Formula	Symmetry	Case	Functional	Remark	Result	measured
niobium telluride NbTe$_{3}$	P2$_{1}$/m	-	r2SCAN+rVV10, for the best-conducting or the mean polarisation	-	lowest plasmon energy ħω_p (highest-conductivity or averaged polarization) 18.95 eV	-
sodium magnesium tantalum oxide Na$_{3}$Mg$_{2}$TaO$_{6}$	C2/m	-	r2SCAN	-	clamped-ion dielectric permittivity ε(∞) 3.20; frequency of the softest optical mode at the Brillouin-zone center 157 1/cm; highest Γ-point phonon frequency including LO–TO splitting 711 1/cm	-
V-Cu-Ga compound V$_{2}$Cu$_{3}$Ga$_{8}$	I-43d	-	r2SCAN	-	cell volume per atom 15.4 A^3/atom	-
Ni-Pd-Zn compound NiPdZn$_{2}$	Pmmm	-	r2SCAN	-	crystal density 9.62 g/cc; E$_{compound}$ − E$_{competing}$ phases 20 meV/atom; E$_{coh}$ 3.33 eV atom⁻¹; electronic density of states at the Fermi level N(E$_{F}$) 0.26 per eV per atom	-
Mg(BF$_{4}$)F	C2/c	-	r2SCAN+rVV10	without LO-TO splitting	top zone-centre optical mode 1112 1/cm	-
Cs2BiReO6	R3m	-	r2SCAN	-	magnetic moment per atom 0.00 μ_B/atom	-
RbK2Bi intermetallic	No. 225	-	HSE06	-	computed E$_{g}$ (direct) 0.83 eV	-
lithium zinc fluoride Li$_{2}$ZnF$_{4}$	C2/m	-	r2SCAN+rVV10	-	computed E$_{g}$ (direct) 5.85 eV	-
TeSeO$_{4}$	P2$_{1}$	-	r2SCAN	-	clamped-ion dielectric permittivity ε(∞) 4.92	-
Cd(OH)2	P-3m1	-	r2SCAN	-	crystal density 4.87 g/cc; E$_{compound}$ − E$_{competing}$ phases -23 meV/atom; E$_{coh}$ 3.44 eV atom⁻¹	density 4790 kg/m³, or 4.79 g/cm³ (trigonal, 288 K)
potassium lithium selenide KLi$_{3}$Se$_{2}$	P-3m1	-	r2SCAN+rVV10	without LO-TO splitting	top zone-centre optical mode 411 1/cm	-
barium iridium silicide BaIr$_{2}$Si$_{2}$	I4/mmm	wavelength: 633, thickness: 10	r2SCAN	-	CIELAB b* 7; C* 9; solar absorptivity of a planar surface 53 %; T$_{vis}$ (daylight, 10 nm thick film) 39 %; spectral width of the hyperbolic region 0.00 eV; reflectance difference between polarizations at 633 nm 13 points	-
scandium tantalum sulfide ScTaS$_{4}$	C2	-	r2SCAN	-	enthalpy of formation -1.53 eV atom⁻¹	-
Mg$_{3}$BN$_{3}$	P-6m2	-	r2SCAN	-	clamped-ion dielectric permittivity ε(∞) 3.83	-
NaSH	R3m	-	HSE06	-	computed band gap 4.51 eV	-
K$_{2}$P$_{2}$O$_{5}$	P-1	-	r2SCAN	-	magnetic moment per atom 0.00 μ_B/atom	-